Calculated properties

* NbWGe<sub>2</sub>Si<sub>2</sub> [#38]: DFT-PBE density of states within about 0.2 eV of the Fermi level 0.281 states/eV per atom